Calculated properties

NaSr₃SbO₆ in No. 167 by r²SCAN (remark: without LO-TO splitting) → highest Γ-point phonon frequency 644 cm⁻¹